When BaYCuSe$_{3}$ [Cmcm] is calculated with HSE06, the theoretical smallest valence-to-conduction band separation at the same k-point is 2.10 eV.

When the (101) face of Zn$_{2}$SbI [I$\bar{4}$2d] is calculated with r²SCAN+rVV10, the specific surface energy is 0.37 J/m².

We ran r²SCAN+rVV10 on the (011) face of NaTaN$_{2}$ [Pna2$_{1}$] (remark: may be polar) and found that its specific surface energy is 1.96 J/m².

We ran r²SCAN on MnTi$_{2}$O$_{5}$ [C2/c] and found that its G-modulus is 75 GPa and its elastic modulus is 197 GPa.

We ran PBEsol on Al5Mo7N14 [Cmcm] and found that its theoretical energy band gap is 0.00 eV.

We ran r²SCAN on MgTi$_{3}$V$_{2}$Si$_{2}$O$_{16}$ [P$\bar{4}$] and found that its density is 1.86 g/cm^3, its signed distance to the hull of all other phases (positive above) is 83 meV/atom and its atomisation energy per atom is 6.23 eV atom⁻¹.

When NaSiBO$_{4}$ [P1] is calculated with r²SCAN, the G-modulus is 67 GPa and the elastic modulus is 162 GPa.

We ran r²SCAN on Li$_{2}$TeO$_{4}$ [R$\bar{3}$c] and found that its enthalpy of formation is -1.54 eV atom⁻¹.

When Ca$_{2}$Rh$_{2}$Sn [P4/mbm] is calculated with r²SCAN, the enthalpy of formation is -0.58 eV atom⁻¹.

When Ca$_{2}$Fe$_{2}$O$_{5}$ [Cmc2$_{1}$] is calculated with r²SCAN+U, the net magnetization is 0.00 μB/atom.

When SrMg$_{2}$N$_{2}$ [P$\bar{3}$m1] is calculated with r²SCAN, the density is 3.80 g/cm^3 and the atomisation energy per atom is 3.83 eV atom⁻¹.

When BiGa$_{3}$O$_{6}$F$_{2}$ [Cmmm] is calculated with G₀W₀@r²SCAN (with r²SCAN's spin-orbit coupling added), the theoretical lowest direct G₀W₀ quasiparticle gap including SOC is 2.48 eV and the theoretical difference between the direct and fundamental band gaps (G0W0+SOC) is 0.00 eV.